compound & space group & system & theory & remark & defect formation energy [eV] \\
\hline
In4Te3 & R-3m & neutral V_Te center (site 2 of 2), 28-atom cell, Te-rich & DFT-PBE & doubtful: it includes the strain energy of another functional's geometry & 1.4 \\
GeSiO4 & C2 & neutral Si vacancy, 36-atom cell, from the pure elements & DFT-r2SCAN & - & 15.3 \\
GeSiC2 & R3m & neutral C_Si center, 28-atom cell, from the pure elements & DFT-r2SCAN & doubtful: it includes the strain energy of another functional's geometry & 4.1 \\
ZB GaAs & - & neutral Li_i center, 32-atom cell, Ga-rich & DFT (LDA) & doubtful: it includes the strain energy of another functional's geometry & -0.1 \\